rev-vdW-DF2 predicts that the reaction Ru(dmpd)2* → Ru(dmpd)* + dmpd* on Ru(10-11) (dmpd: 2,4-dimethylpentadienyl) (remark: this method missed its lab check; the path may rise further; only an estimate, as no saddle converged) has a barrier height from the adsorbed reactant to the transition state of 0.45 eV and an ETS − E(gas-phase reactant) of -0.84 eV.
HSE06 on r²SCAN geometries gives a Zn atom (bonded to 5 O at 1.96 to 2.35 Å) in a-In–Ga–Zn–O with cation ratio In:Ga:Zn = 1:3:6 (defect-free, melt-quenched sample 3) (remark: such values missed their lab check; a learned potential made the glass) a ⁶⁷Zn quadrupole coupling constant (C_Q) of 34.7 MHz.
transition-state theory on r²SCAN+rVV10 gives the reaction MoF6 → MoF6* (between the inhibitors) at a full inhibitor layer of ethanol (bound by EtOH → C2H5O* + ½ H2; 6.7 per nm²) on pristine (100) surface of TiN (cell footprint 1.78 nm², gas pressure set to 10 Pa) (remark: not checked against measurements; each molecule is taken to wait as the bound ion; from a constrained structure, not a true saddle; its electronic state is in doubt; the adsorbed precursor is ionized, so this holds only at about one per cell; the top may be a constrained point on the way into the layer; with estimated vibrations) an activation energy for reaction out of the adsorbed state from the Arrhenius equation at 400 °C of 0.94 eV, a log10 of the prefactor of the reaction from the adsorbed state in s⁻¹ at 400 °C of 12.2, a log k (base 10, k in s⁻¹) for the surface reaction from the adsorbed state at 400 °C of 5.1 and a log10 of the gross forward rate per site in s⁻¹ at 400 °C, not corrected for the reverse reaction of 4.0.
r²SCAN with a full core hole gives an O atom (of a hydroxyl; neighbours In at 2.18 Å (which has 5 O), In at 2.20 Å (6 O); H at 0.970 Å; 0.97 Å from the defect) at interstitial H (charge +1; as a hydroxyl; nearest metals In at 2.6 Å, In at 2.6 Å, Ga at 2.8 Å, Zn at 3.4 Å and In at 3.5 Å) in amorphous InGaZnO4 of low density (4.75 g/cm³) (1 eV broadening, energy scale calibrated to ZnO's measured peak) (remark: not checked against measurements; a learned potential made the glass) an O K-edge σ_abs at peak 1 of 3 of 1.80 Mb, an O K-edge XANES peak height (absolute cross section, 2nd of 3 peaks) of 0.93 Mb and a σ_abs at the 3rd of 3 O K-edge peaks of 0.43 Mb.